{"compound": "β-silicon nitride", "space_group": "P63/m, #176", "system": "complex of a Ge dopant on a Si site and a C dopant on a N site, charge 0, spin 1/2, on the N site with 3 Si at a mean 1.73 Å, about Cs symmetry, nucleus: N with 3 Si at 1.74 to 1.75 Å, 2.84 Å from the atom with the most spin, mean of 2 alike", "method": "r²SCAN on HSE06 geometries", "CQ(¹⁴N) [MHz]": -1.89, "Voronoi spin population of the atom [electrons]": 0.066}
{"compound": "wurtzite gallium nitride", "space_group": "P63mc, #186", "system": "P dopant on a N site, charge +1, spin 1/2, about C1 symmetry, nucleus: N with 4 Ga at 1.93 to 1.97 Å, 3.2 Å from the atom with the most spin", "method": "hybrid DFT (HSE06)", "remark": "the sign means little, as η is near 1", "CQ(¹⁴N) [MHz]": 0.42, "electric field gradient asymmetry parameter": 0.93}